DFT results

- triclinic Sr6Nb2O11 (space group P1): r²SCANh total (electronic + ionic) dielectric constant 15.8
- Ba3CdTa2O9 (space group P-3m1): r2SCAN meta-GGA total (electronic + ionic) dielectric constant 45.3
- monoclinic Sc2(SeO3)2(SeO4) (space group P2_1/c): r²SCANh total (electronic + ionic) dielectric constant 8.7
- Mg3HgTe4 (space group P-43m): r²SCAN+rVV10 total (electronic + ionic) dielectric constant 10.0
- rhombohedral MgCN2 (space group R-3m): r²SCAN+rVV10 total (electronic + ionic) dielectric constant 7.8
- Ba4Ta2O9 (space group C2/c): HSE06 hybrid DFT total (electronic + ionic) dielectric constant 62.0
- triclinic BiCoO(AsO4) (space group P-1): r²SCAN+U, with HSE06's ε∞ total (electronic + ionic) dielectric constant 13.2
- brownmillerite-type Ca2Al2O5: r2SCAN meta-GGA total (electronic + ionic) dielectric constant 11.6
- ferroelectric LiNbO3 (space group R3c): r²SCANh total (electronic + ionic) dielectric constant 33.3; vs measured: static permittivity 28 (single crystal, along polar axis)
- tetragonal MgGa2Te4 (space group I-4): HSEsol total (electronic + ionic) dielectric constant 9.9
- orthorhombic CaNb2O4 (space group Pbcm): r2SCAN meta-GGA total (electronic + ionic) dielectric constant 11.7
- orthorhombic BaTe2O6 (space group Cmcm): r²SCANh total (electronic + ionic) dielectric constant 26.4; vs measured: static permittivity 21 (ceramic, microwave frequency)
- cubic In7AlAs8 (space group F-43m): r²SCAN+rVV10 total (electronic + ionic) dielectric constant 14.7
- orthorhombic Cd2ZnS3 (space group Imm2): r2SCAN meta-GGA total (electronic + ionic) dielectric constant 9.0
- trigonal Cs2TeO3 (space group P321): HSE06 hybrid DFT total (electronic + ionic) dielectric constant 10.6
- Ca3MoO6 (space group R-3): r2SCAN meta-GGA total (electronic + ionic) dielectric constant 15.7
- monoclinic In2Si2O7 (space group P2_1/c): r2SCAN meta-GGA total (electronic + ionic) dielectric constant 8.8
- hexagonal CsV3O6(SeO3)2 (space group P6_3): r²SCAN+U total (electronic + ionic) dielectric constant 11.5
- rhombohedral Sr6YAl(BO3)6 (space group R-3): r²SCANh total (electronic + ionic) dielectric constant 10.0
- triclinic SrV4O10 (space group P-1): r²SCAN+U, with HSE06's ε∞ total (electronic + ionic) dielectric constant 12.4
- LiZnAsO4·H2O (space group Pna21): r²SCANh total (electronic + ionic) dielectric constant 6.7
- LiSiBO4 (space group I-4): HSE06 hybrid DFT total (electronic + ionic) dielectric constant 5.9
- gamma-CuMoO4 (space group P-1): r²SCAN+U, with HSE06's ε∞ total (electronic + ionic) dielectric constant 11.8
- rhombohedral ZnGaPS (space group R3m): r2SCAN meta-GGA total (electronic + ionic) dielectric constant 10.1